Computed values

r2SCAN+rVV10 gives one Cs atom on free-standing monolayer 1H-MoSe2 with a vacancy of one Mo and all its six Se neighbours (where it lands) a net Bader charge of Cs of 0.85 e, a m_Hirshfeld(Cs) of 0.00 μB, a total spin moment M_tot of 1 μB and a shortest Cs–Se interatomic distance of 3.59 Å.